First-principles data

r2SCAN predicts that BaCaZn₂Ge₂ [P-3m1, trigonal] has a nearest neighbours (Zn–Ge) of 2.51 Å, a nearest neighbours (Ca–Zn) of 3.17 Å and a nearest neighbours (Ba–Ge) of 3.49 Å.
r²SCAN+rVV10 gives RbNp₂SbS₈ [Cm, monoclinic] an electron mass (along a) of 2.5 m_e and an electron mass (along b) of 21 m_e.